compound, symmetry, case, functional, remark, mean outward shift of the defect site's first shell of neighbours [Å], largest shift of a host atom [Å]
InGaSe3, C2/m, "neutral Ga-on-In antisite defect, 30 atoms per supercell", r²SCAN+D3(BJ), -, -0.127, 0.184
Nb10Ga3Sn3, P1, "neutral Nb vacancy (site 5 of 6), 32-atom cell", r2SCAN meta-GGA, -, -0.128, 0.160
SnGe3Se2Te2, Pm, "neutral vacancy on the Ge sublattice (next to 4 Se and 2 Te), 32 atoms per supercell", DFT (PBEsol), -, 0.023, 0.352
MnVP2O8F2, P-1, "neutral vacancy on the P sublattice, 28 atoms per supercell", r2SCAN meta-GGA, doubtful, 0.278, 0.561
BeAcGeH, P3m1, "neutral Ge vacancy, 36-atom cell", r2SCAN meta-GGA, -, 0.208, 0.211
Hf3S5Te, P31m, "neutral vacancy on the S sublattice (site 1 of 2), 27 atoms per supercell", r²SCAN+D3(BJ), -, 0.319, 0.325
MgZn3STe3, Amm2, "neutral S-on-Te antisite defect (next to 1 Mg and 3 Zn), 32 atoms per supercell", r2SCAN meta-GGA, -, -0.227, 0.280
Pb4SeTe3, C2/m, "neutral Se vacancy, 48-atom cell", r2SCAN meta-GGA, -, -0.117, 0.386
ScTiN, Pnma, "neutral vacancy on the Ti sublattice, 24 atoms per supercell", r2SCAN meta-GGA, -, 0.105, 0.147
Ca3RhGa3Ge2, P-62m, "neutral vacancy on the Ge sublattice, 27 atoms per supercell", r2SCAN meta-GGA, -, 0.001, 0.125
Cd5HgS3Se3, P3m1, "neutral vacancy on the Se sublattice (next to 3 Cd and 1 Hg), 48 atoms per supercell", HSE06 hybrid DFT, -, -0.251, 1.675
CoNi6Cu, P4/mmm, "neutral Cu-on-Ni antisite defect (next to 4 Co and 8 Ni), 32 atoms per supercell", r2SCAN meta-GGA, -, 0.013, 0.021
TaNbMoAl9, Cm, "neutral Nb-on-Al antisite (next to 8 Al, 2 Mo and 2 Ta), 36-atom cell", r2SCAN meta-GGA, -, 0.026, 0.153
La2AgZn4Ge3, P-4m2, "neutral Zn-on-La antisite defect, 30 atoms per supercell", r2SCAN meta-GGA, -, -0.020, 0.173
TiAgAl2, I-4m2, "neutral vacancy on the Ti sublattice, 36 atoms per supercell", r2SCAN meta-GGA, -, -0.041, 0.136
PtSeTe, P3m1, "neutral Se-on-Pt antisite defect (site 2 of 5), 45 atoms per supercell", r²SCAN+D3(BJ), -, 0.167, 0.230